When triclinic Cr₇(PO₄)₆ [P1̄] is calculated with HSE06, the atomic volume is 11 Å3/atom. When tetragonal MgNi₂Si₂(001) surface [I4/mmm] (treated as non-magnetic) is calculated with r2SCAN, the E_surf is 1.4 J m⁻². We ran HSE06 on monoclinic Cu₃SiO₄ [C2] and found that its calculated minimum direct band gap is 1.43 eV, its mass density is 5.25 g/cm3 and its formation energy ΔEcp relative to the most competing phases is 141 meV/atom. When the (103) surface of LaFe9Si4 [I4/mcm] is calculated with r2SCAN, the E_surf is 1.9 J m⁻². As measured, BiO2 (C2/c) has an optical gap of 2.0 eV (monoclinic, powder, UV-Vis diffuse reflectance). We ran HSE06 on monoclinic BiO₂ (bismuth dioxide) [C2/c] and found that its calculated minimum direct band gap is 2.40 eV. When rhombohedral BaMo₆Se₈ [R3̄] is calculated with r2SCAN, the E_f is -0.9 eV atom⁻¹. When orthorhombic Ti₄GeC₂ [Cmcm] is calculated with PBEsol+DMFT at 600 K with a fixed double counting, paramagnetic, the energy gap from paramagnetic DMFT is 0.0 eV, the mass renormalisation factor within DMFT is 1.15, the γ_DMFT per f.u. is 8.8 mJ/(mol K²), the largest equal-time local moment along one axis in DMFT is 1.58 Bohr magnetons and the largest dynamically screened local magnetic moment along a single axis in the paramagnetic phase (DMFT) is 0.10 Bohr magnetons. When orthorhombic Ca₂Cu₂O₅ [Pna2₁] is calculated with r2SCAN+U+rVV10, the atomic volume is 13 Å3/atom. When orthorhombic InAlN₂(120) surface [Pna2₁] is calculated with r2SCAN, the E_surf is 1.9 J m⁻². When monoclinic TiV₂C₃ [C2/m] is calculated with r2SCAN+DMFT at 600 K with a fixed double counting, paramagnetic, the energy gap from paramagnetic DMFT is 0.0 eV, the mass renormalisation factor within DMFT is 1.17 and the instantaneous on-site magnetic moment m_inst (DMFT) is 1.709 Bohr magnetons. We ran the RPA on the bulk modulus (on r2SCAN's orbitals) on tetragonal ZrZnGa₂ [P4/mmm] and found that its bulk modulus in the random-phase approximation is 110.7 GPa. When hexagonal Mg₁₄InBi(202̄1) surface [P6̄m2] is calculated with r2SCAN, the E_surf is 0.6 J m⁻². When FeO [C2/c] is calculated with r2SCAN+U, the net magnetization is 0.00 T and the lowest energy among non-FM spin configurations, referenced to FM is -26 meV per magnetic atom. Measurements on ZnSiAs2 (I-42d) find a band gap of 1.7 eV (chalcopyrite, 300 K, direct). When chalcopyrite ZnSiAs2 [I-42d] (light: sun, lifetime: 1, gap: HSE06, bands: semilocal) is calculated with HSE06, with r2SCAN's spin-orbit correction, the calculated cell absorber Eg is 1.71 eV. When Ni3Sn-type Ti₃In (double counting: fixed, bands: r2scan, kelvin: 600) is calculated with r2SCAN+DMFT at 600 K with a fixed double counting, the percentage of magnetic-ion-derived states at the poorer edge of the DMFT gap Eg, reported as 0 if Eg is zero or set by a wide band is 0.00 %. We ran r2SCAN on YMoF6 [R-3] and found that its magnetic moment per atom is 0.0 μB/atom. When tetragonal Ag₂MgSnTe₄ [I4̄2m] is calculated with r2SCAN+rVV10, the E_f is -0.3 eV atom⁻¹. When cubic Ba₂CoH₆(111) surface [Fm3̄m] is calculated with r2SCAN, the E_surf is 0.5 J m⁻². When triclinic Hf₇N₈ [P1̄] is calculated with r2SCAN, the E_f is -1.9 eV atom⁻¹. When tetragonal Li₂CaGeSe₄ [I4̄2m] is calculated with r2SCAN, the magnetic moment per atom is 0.0 μB/atom. When tetragonal Ga₂SbP [I4̄2d] is calculated with diffusion Monte Carlo on cohesion (with LDA's fixed nodes), the cohesive energy E_coh from diffusion quantum Monte Carlo is 3.29 eV atom⁻¹. We ran r2SCAN on BaCo2Al9 [P6/mmm] and found that its mass density is 3.89 g/cm3, its formation energy ΔEcp relative to the most competing phases is -61 meV/atom, its E_coh per atom is 4.07 eV atom⁻¹ and its density of states at the Fermi level is 0.13 per eV per atom. We ran r2SCAN on orthorhombic Mg₅Se₄S [Immm] and found that its atomic volume is 20 Å3/atom. We ran r2SCAN on cubic V₂MnNi [Fm3̄m] and found that its atomic volume is 12 Å3/atom. We ran r2SCAN+U+rVV10 on monoclinic MgCo₄(TeO₃)₄Br₂ [C2/c] and found that its mass density is 5.23 g/cm3 and its formation energy ΔEcp relative to the most competing phases is -5 meV/atom. When orthorhombic Ti₂NbSi(001) surface [Cmcm] is calculated with r2SCAN, the workfunction is 2.8 eV. When triclinic Mg₆Ni(013̄) surface [P1̄] (treated as non-magnetic) is calculated with r2SCAN, the E_surf is 0.8 J m⁻². When perovskite InCrO₃ is calculated with r2SCAN+U, the mass density is 6.78 g/cm3 and the formation energy ΔEcp relative to the most competing phases is 39 meV/atom. We ran PBEsol+DMFT at 600 K with a fixed double counting, paramagnetic on orthorhombic Hf₂Ti₃Ga₄ [Cmcm] (double counting: fixed, bands: pbesol, kelvin: 600) and found that its energy gap from paramagnetic DMFT is 0.0 eV, its mass renormalisation factor within DMFT is 1.25, its γ_DMFT per f.u. is 29.1 mJ/(mol K²), its largest dynamically screened local magnetic moment along a single axis in the paramagnetic phase (DMFT) is 0.40 Bohr magnetons and its largest equal-time local moment along one axis in DMFT is 1.669 Bohr magnetons. We ran r2SCAN on monoclinic Li₂Ba₂Tl [C2/c] and found that its magnetic moment per atom is 0.2 μB/atom. When KYTe2 [R-3m] is calculated with r2SCAN+rVV10, the shear modulus is 20 GPa and the E-modulus is 51 GPa. We ran r2SCAN+DMFT at 600 K with a fixed double counting, paramagnetic on hexagonal Hf₃Ir₂In₃ [P6̄2m] and found that its energy gap from paramagnetic DMFT is 0.0 eV, its mass renormalisation factor within DMFT is 1.04, its γ_DMFT per f.u. is 6.4 mJ/(mol K²), its largest equal-time local moment along one axis in DMFT is 1.30 Bohr magnetons and its largest dynamically screened local magnetic moment along a single axis in the paramagnetic phase (DMFT) is 0.06 Bohr magnetons.